Calculated properties

We ran DD-RSH-CAM on interstitial Co in GaAlSb2 (P-4m2) (an ordered alloy) and found that its dNN(Co–Sb) at q = +2 is 2.73 Å and its dNN(Co–Al) at q = +1 is 2.63 Å.